Computed values

OH-terminated α-cristobalite SiO₂(101), 4.9 single SiOH/nm², reaction O-HfBr3* + H2S → O-HfBr2(SH)* + HBr (co-reactant's ligand exchange; following O-H* + HfBr4 → O-HfBr3* + HBr; the grafted Hf is bonded to one O and one OH of the surface), in-plane supercell area 1.63 nm²
functional: r2SCAN+rVV10
zero-point energy correction to the activation energy from the adsorbed state: -0.09 eV
ZPE(TS) − ZPE(separated reactants): 0.00 eV
zero-point energy correction to the adsorption energy before reaction: 0.09 eV
change in zero-point energy from the separated reactants to the separated products: -0.02 eV